Calculated properties

1. hexagonal NiGa2SnO6 in P-6m2: r2SCAN meta-GGA (remark: doubtful: it includes the strain energy of another functional's geometry) formation energy -1.45 eV per atom